DFT results

When Al2B3As3Sb2 (Imm2) (under 4 GPa) is calculated with HISS (remark: doubtful), the computed band gap is 0.30 eV.
When Al3In2P4As (Imm2) is calculated with r²SCAN, the computed band gap is 1.79 eV.
We ran BEEF-vdW on Gd2Si2O7 (gadolinium pyrosilicate) (C2/m) (under 10 GPa) and found that its computed band gap is 3.55 eV.
When K2AlTlTe4 (I-42m) is calculated with GGA-PBEsol, the computed band gap is 0.57 eV.
We ran r²SCAN on BiGaCd2O6 (R3) and found that its computed band gap is 0.51 eV.
We ran GGA-PBEsol on HgPbSe2 (P-4m2) (remark: doubtful: the gap is so narrow that the bands may be crossed or inverted) and found that its computed band gap is 0.09 eV.
When Ti3Ta4 (P6/mmm) is calculated with MS1, the computed band gap is 0.00 eV.
When beta-gallium oxide (C2/m) (+2.4% biaxial strain parallel to (100), zero out-of-plane strain) is calculated with GGA-PBEsol, the computed band gap is 1.86 eV. In experiments on unstrained Ga2O3 (C2/m), the band gap is 4.9 eV (direct).